Calculated properties

* KBaAs (110) in #216: r2SCAN+rVV10 ionization potential 2.9 eV
* RhSbF$_{8}$ in #2: HSE06 theoretical E$_{gap}$ 3.5 eV
* AlIn$_{3}$P$_{2}$As$_{2}$ on Ga$_{3}$InAs$_{4}$ (ε = +0.2%) with anion-first stacking: our DFT code (PBE) (remark: positive if it keeps its carrier in the second material) conduction band offset (CBO) 0.396 eV
* Lu3Ta13Rh4 in P4/mmm, no spin: r2SCAN V/N 18 Å^3/atom
* double perovskite Ba$_{2}$CdTeO$_{6}$: r2SCAN+rVV10 ΔE$_{f}$ -2.3 eV per atom
* Si grown at 1200 °C and doped with Ga to 10^19.42 cm⁻³: our DFT code (r2SCAN) base-10 logarithm of the hole concentration per cm³ 19.42, log₁₀ solid solubility (cm⁻³) 20.51, dopant supersaturation -0.496 eV
* Si: the Si(001) surface with 1 C and 2 O added, structure 7afa3c: r2SCAN energy referenced to the starting point -1.77 eV
* WSe$_{2}$–30% WS$_{2}$ solid solution with 10^19.7 cm⁻³ Ta doping, grown at 600 °C (anion share 0.7): VASP (PBEsol with hybrid band edges) (remark: in holes, at the solubility limit) base-10 logarithm of the doping limit per cm³ 19.74